DFT results

Calculations on Al_In-W_In in cubic In2O3 (q = +3, 6-fold coordinated In site, host In–O bond lengths 2.13–2.23 Å) with r2SCAN (remark: such values missed their lab check, which had only other elements) yield an In 3d initial-state CLS (binding-energy scale, perfect-crystal reference) of one atom at a distance of 2.9 Å from the defect centre of 1.24 eV, an In 3d initial-state CLS (binding-energy scale, perfect-crystal reference) of one atom at a distance of 3.1 Å from the defect centre of 1.24 eV, an In 3d initial-state CLS (binding-energy scale, perfect-crystal reference) of one atom at a distance of 4.4 Å from the defect centre of 0.79 eV, an In 3d initial-state CLS (binding-energy scale, perfect-crystal reference) of one atom at a distance of 4.5 Å from the defect centre of 0.89 eV and an In 3d initial-state CLS (binding-energy scale, perfect-crystal reference) of one atom at a distance of 4.9 Å from the defect centre of 0.68 eV.